Simulation summary

r2SCAN run on AsGa, (V_{Ga}–Si_{Ga}) defect complex, net charge -2 e (remark: such values missed their lab check; one k-point can split like atoms by about 0.3 eV) finished: initial-state As 3d binding-energy shift from the perfect crystal (one atom 1.2 Å from the defect's centre) = -0.73 eV, initial-state As 3d binding-energy shift from the perfect crystal (mean over 2 atoms 3.0 Å from the defect's centre) = -1.10 eV, initial-state As 3d binding-energy shift from the perfect crystal (mean over 2 atoms 3.1 Å from the defect's centre) = -0.10 eV, initial-state As 3d binding-energy shift from the perfect crystal (one atom 4.0 Å from the defect's centre) = -1.15 eV, initial-state As 3d binding-energy shift from the perfect crystal (one atom 4.2 Å from the defect's centre) = 0.00 eV